Computed values

DFT-r2SCAN run on monoclinic TcLa15O15Se4S8F [Pm, no. 6], (101)-oriented surface finished: surface energy σ = 0.69 J/m^2
DFT-r2SCAN run on MgMo5Zn4Ga10 [I4/m], (121) surface finished: surface energy σ = 1.79 J/m^2
DFT-r2SCAN run on K4Cu2Te2S [C2/c], (11-1) surface finished: surface energy σ = 0.15 J/m^2
r2SCAN+rVV10 run on tetragonal TaCu2AgTe4 [P-42m, no. 111], (102)-oriented surface finished: surface energy σ = 0.64 J/m^2
DFT-r2SCAN run on LiAgCd2Ga2S6 [Pc], (210) surface finished: surface energy σ = 0.54 J/m^2
r2SCAN+rVV10 run on rhombohedral AuCs2H2 [R-3m, no. 166], (0001)-oriented surface finished: surface energy σ = 0.11 J/m^2
DFT-r2SCAN run on hexagonal yttrium nitride [P6_3/mmc, no. 194], (0001)-oriented surface finished: surface energy σ = 0.97 J/m^2
DFT-r2SCAN run on monoclinic RhAcSi3 [C2/m, no. 12], (310)-oriented surface finished: surface energy σ = 1.20 J/m^2
DFT-r2SCAN run on NiPd3Be4 [P4/mmm], (104) surface, no spin finished: surface energy σ = 1.98 J/m^2
DFT-r2SCAN run on tetragonal BiNi2Th2 [P4/mbm, no. 127], (201)-oriented surface, nonmagnetic calculation finished: surface energy σ = 1.00 J/m^2
DFT-r2SCAN run on monoclinic silver metaphosphate [P2_1/c, no. 14], (201)-oriented surface finished: surface energy σ = 0.31 J/m^2
DFT-r2SCAN run on hexagonal Al3Ho [P6_3/mmc, no. 194], (10-10)-oriented surface finished: surface energy σ = 1.19 J/m^2
DFT-r2SCAN run on hexagonal Ag35Se [P-6m2, no. 187], (10-10)-oriented surface finished: surface energy σ = 0.85 J/m^2
DFT-r2SCAN run on tetragonal InHo2Ge2 [P4/mbm, no. 127], (210)-oriented surface finished: surface energy σ = 0.87 J/m^2
DFT-r2SCAN run on tetragonal GaHfRh2 [I4/mmm, no. 139], (213)-oriented surface finished: surface energy σ = 2.10 J/m^2
DFT-r2SCAN run on rhombohedral PtNi3Mg2 [R-3m, no. 166], (20-25)-oriented surface finished: surface energy σ = 1.79 J/m^2
DFT-r2SCAN run on cubic In7Pd16Zr6 [Fm-3m, no. 225], (111)-oriented surface finished: surface energy σ = 1.27 J/m^2
DFT-r2SCAN run on cubic Be7Co4Ta3Si [Fm-3m, no. 225], (110)-oriented surface finished: surface energy σ = 2.79 J/m^2
r2SCAN+rVV10 run on monoclinic Sr2C3 [C2/m, no. 12], (110)-oriented surface finished: surface energy σ = 1.05 J/m^2
DFT-r2SCAN run on hexagonal Ba7Cl2F12 [P-6, no. 174], (21-30)-oriented surface finished: surface energy σ = 0.55 J/m^2
DFT-r2SCAN run on cubic V3Al2Ag3O12 [Ia-3d, no. 230], (100)-oriented surface finished: surface energy σ = 0.84 J/m^2
DFT-r2SCAN run on trigonal Sn4ZrMg3I18 [P3, no. 143], (2-1-16)-oriented surface finished: surface energy σ = 0.10 J/m^2
r2SCAN+rVV10 run on monoclinic ordered Ga0.5Al0.5Te [Cm, no. 8], (20-1)-oriented surface finished: surface energy σ = 0.12 J/m^2
r2SCAN+rVV10 run on Ba2Pd9Hg [P-6m2], (11-20) surface finished: surface energy σ = 1.39 J/m^2
DFT-r2SCAN run on cubic SnGaNi [F-43m, no. 216], (100)-oriented surface, nonmagnetic calculation finished: surface energy σ = 1.27 J/m^2
DFT (LDA) run on monoclinic WSc4Lu2N8 [C2/m, no. 12], (001)-oriented surface finished: surface energy σ = 1.35 J/m^2
DFT-r2SCAN run on triclinic Cu16Si7As2Se23 [P1, no. 1], (010)-oriented surface finished: surface energy σ = 0.33 J/m^2
DFT-r2SCAN run on defect chalcopyrite Al2HgS4, (101)-oriented surface (remark: may be polar) finished: surface energy σ = 0.52 J/m^2
DFT-PBEsol run on monoclinic ZnIr3Ti2 [C2/m, no. 12], (11-2)-oriented surface finished: surface energy σ = 2.22 J/m^2
DFT-r2SCAN run on tetragonal Pt3Ge [I4/mcm, no. 140], (301)-oriented surface finished: surface energy σ = 1.48 J/m^2
DFT-r2SCAN run on TiSi39C40 [Pm], (010) surface finished: surface energy σ = 2.90 J/m^2
DFT-r2SCAN run on ZnBeGeSiN4 [Pc], (230) surface (remark: may be polar) finished: surface energy σ = 2.17 J/m^2